In the lab, VPO5 (phase not stated) shows a formation enthalpy of -1658.5 kJ/mol, or -2.4556 eV/atom (298 K). Calculations on VPO5 [P4/nmm] with rev-vdW-DF2 yield an enthalpy of formation of -2.38 eV/atom.

Calculations on NiNbSi [P4/nmm] with BEEF-vdW yield an enthalpy of formation of -0.68 eV/atom.

With r2SCAN, we obtain for Cu4GeTe5 [R-3m] an enthalpy of formation of 0.03 eV/atom.

Calculations on Ni3Co6MoTi2 [R3m] with LDA (remark: doubtful: it includes the strain energy of another functional's geometry) yield an enthalpy of formation of -0.34 eV/atom.

With OFR2, we obtain for Cu8Ag [I4/mmm] (remark: doubtful: it includes the strain energy of another functional's geometry) an enthalpy of formation of 0.04 eV/atom.

With PET-MAD-S 1.6 (machine-learned potential), we obtain for Cu2HgSiSeTe3 [Cc] an enthalpy of formation of -0.10 eV/atom.

Calculations on InFe6Si [R-3m] with r2SCAN yield an enthalpy of formation of 0.00 eV/atom.

Calculations on Ba4SbBr5 [C2/m] with SevenNet-l3i5 (machine-learned potential) yield an enthalpy of formation of -2.00 eV/atom.

Calculations on Ir4FeMg2Ge3 [P-4m2] with r2SCAN yield an enthalpy of formation of -0.35 eV/atom.

With r2SCAN, we obtain for KBrF6 [R-3m] an enthalpy of formation of -1.60 eV/atom.

Calculations on Pt12NbZrSb2 [I4/mmm] with HSE06 yield an enthalpy of formation of -0.62 eV/atom.

With PBEsol, we obtain for MoTi3NiSi7 [Pmm2] an enthalpy of formation of -0.24 eV/atom.

With MS2, we obtain for Cu2MgSiS2TeSe [Cc] (remark: doubtful: it includes the strain energy of another functional's geometry) an enthalpy of formation of -0.38 eV/atom.

Calculations on C22H12S4 [P-1] with rVV10 (remark: doubtful: the cell isn't fully relaxed) yield an enthalpy of formation of -0.04 eV/atom.

With rev-vdW-DF2, we obtain for Pt3NbS8 [P-3m1] an enthalpy of formation of -0.64 eV/atom.

Calculations on Al5NiCo4 [P4/mmm] with vdW-DF-C09 yield an enthalpy of formation of -0.62 eV/atom.